DFT results

zinc-blende CdS in F-43m, Bi on S's site by DD-RSH-CAM => minimum Bi–S interatomic distance in charge state +5 2.54 Å, Bi displacement from the ideal lattice site, charge state +5 1.97 Å, minimum Bi–S interatomic distance in charge state +3 2.62 Å, Bi displacement from the ideal lattice site, charge state +3 1.46 Å, minimum Bi–Cd interatomic distance in charge state +1 2.83 Å, Bi displacement from the ideal lattice site, charge state +1 0.04 Å